Computed values

Pb4Zr3TiO12 in Pm by DD-r²SCANH with spin-orbit coupling → calculated band gap E_g 4.17 eV